splitting of BH2N(CH3)2* into co-products N(CH3)2* and BH2* on the (111) face of molybdenum by rev-vdW-DF2 -> r(B···N) of the scissile bond in the transition structure 2.21 Å, magnitude of the imaginary frequency at the transition state in the rigid-slab approximation 307 cm-1, Bader charge on the adsorbate in the transition state (net) -0.99 e, ZPE difference between transition state and initial state -0.07 eV
*BHN(C(CH3)(NCH(CH3)2))(CH(CH3)2) → *iPr-amd + *BH step on copper (111), iPr-amd: N,N'-diisopropylacetamidinate by rev-vdW-DF2 -> r(B···N) of the scissile bond in the transition structure 2.40 Å, magnitude of the imaginary frequency at the transition state in the rigid-slab approximation 61 cm-1, Bader charge on the adsorbate in the transition state (net) -0.39 e, ZPE difference between transition state and initial state -0.10 eV
BN_ads → B_ads + N_ads on tetragonal-phase WSi2(112), Si-terminated by rev-vdW-DF2 (remark: the surface itself rearranges) -> r(B···N) of the scissile bond in the transition structure 2.10 Å, magnitude of the imaginary frequency at the transition state in the rigid-slab approximation 331 cm-1, Bader charge on the adsorbate in the transition state (net) -2.69 e, ZPE difference between transition state and initial state -0.05 eV